First-principles data

Task: estimate the r2SCAN result for beta-B₄HgO₇.
Answer: calculated density 6.01 g/cm³, ΔE vs. competing phases 34 meV atom⁻¹ and atomization energy per atom 5.95 eV atom⁻¹